Simulation summary

Within HSE, the random-alloy phase of Ba0.125Sr0.875Cu2O2 in #141 is found to have a calculated E_gap of 3.16 eV.
Within r2SCAN+U+rVV10, the (011) facet of triclinic MnSeO4·5H2O in #2 (O (out of OH) termination above half a plane of H, H (out of OH) and H) is found to have a Δz of surface O (positive away from the slab center) of -0.14 Å.
A neutral barium vacancy defect in hexagonal ZnBa3Sb2O9 in #194 (site 4f at 1/3 2/3 0.09, Ba-rich) was studied in r²SCAN, where its ΔE_f without atomic relaxation equals 10.99 eV.
Within r²SCAN, P on Si's site next to Si on N's site in β-Si3N4 in P63/m (remark: P_Si–Si_N(-2) can rearrange into a lower defect; some electrons of P_Si–Si_N(-3) may be the host's own; P_Si–Si_N can rearrange into a lower defect) is found to have a transition level ε(2−/3−) measured from the VBM of 4.63 eV.